am-In2O3, In atom (with a share of the trapped electrons; neighbours O at 2.11, 2.24, 2.36 and 2.37 Å; nearest metal In at 2.82 Å; 2.71 Å from the defect) at interstitial H (charge -1; as a hydroxyl; nearest metals In at 2.5 Å, In at 2.6 Å, In at 2.7 Å, In at 2.8 Å and In at 2.9 Å) by LAK ΔSCF on r²SCAN geometries (remark: not checked against measurements; a learned potential made the glass; it may ionize in a larger cell; metals trap two of the electrons, and in HSE06 such forms are almost never as stable as charge +1; includes a lasting rearrangement of the glass; without the cell's charged background, about 0.2 eV higher per unit of positive charge) -> XPS chemical shift ΔE_b of the In 3d level relative to its mean in the defect-free film 0.09 eV
zero-bias junction of FE Hf0.5Zr0.5O2(001) (Pca2_1) with Ti-terminated TiN(111) on both sides, 8 cation planes thick, ordered alloy, rock-salt TiN strained to fit the film, abrupt single-domain model, polarization counted from cubic fluorite, with V in place of all the outermost cations and 1/2 O added for each outermost cation at its top interface, polarized away from the top interface by r²SCAN+rVV10 (remark: not checked against measurements) -> bulk-averaged out-of-plane polar cation–anion offset Δz_bulk 0.29 angstrom